| compound | symmetry | system | theory | remark | result |
|---|---|---|---|---|---|
| molybdenum hemicarbide | Pnnm | neutral vacancy on the Mo sublattice, 24-atom cell | HSE | doubtful: the average over energy may be far from the value at the Fermi level itself, and can even change the other way | N(E) within ~0.4 eV of EF 0.449 states/eV per atom |
| TiV2Cr | P4/mmm | - | GGA-PBEsol | - | frequency of the lowest Γ-point optical mode (negative values denote imaginary frequencies) 102.4 1/cm |
| Au3CuGa2 | Pmmn | - | r2SCAN-L | - | N(E) within ~0.4 eV of EF 0.318 states/eV per atom |
| CaBiO3 | P21/c | (010) facet, 12.0 Å film | r2SCAN+D3(BJ) | - | computed E_gap 2.24 eV |
| PtTe | R-3m | Na substituting for Pt, 1 in 14 | r2SCAN+rVV10 | - | unit cell dimension a 4.006 Å; lattice constant c 20.11 Å; average bond length at the dopant site (6 nearest neighbors) 2.907 Å; change in average atomic volume 1.576 % |
| ordered Sr0.2Ca0.8O | C2/m | P at the O position (next to 4 Ca and 2 Sr), 1 in 15 | HSE | - | ΔE_sub 7.09 eV |
| Mg2Sc3Cu | P4/mmm | Ag at the Mg position, 1 in 8 | r²SCAN | - | unit cell dimension a 3.285 Å; lattice constant c 11.64 Å; average bond length at the dopant site (12 nearest neighbors) 3.152 Å; change in average atomic volume -2.120 % |
| K2NaGaAs2 | - | (010) film, about 7 Å thick, with Rb for the outermost K | HSE | - | computed smallest valence-to-conduction band gap at the same k-point 1.036 eV |